Simulation summary

r²SCAN predicts that BaIr₆Al₁₂ in R-3m has a permittivity at 633 nm (ε1) of 7.3 and a permittivity at 633 nm (ε2) of 10. r2SCAN+U predicts that Ba2FePtO6 in Fm-3m has a permittivity at 633 nm (ε1) of 7.5 and a permittivity at 633 nm (ε2) of 3.1. r²SCAN predicts that BaAu₁₁Al in C2/m has a permittivity at 633 nm (ε1) of -12 and a permittivity at 633 nm (ε2) of 15. r2SCAN+rVV10 gives CuZnTe₂ in R3m a permittivity at 633 nm (ε1) of 0.76 and a permittivity at 633 nm (ε2) of 0.84.